DFT results

orthorhombic Li1 Ni1 O4 Sn1 (Imma, No. 74) | r2SCAN+U | largest atomic moment: 1.02 μB | magnetisation: 0.15 T | lead of parallel spins over the best other order: 4 meV per magnetic atom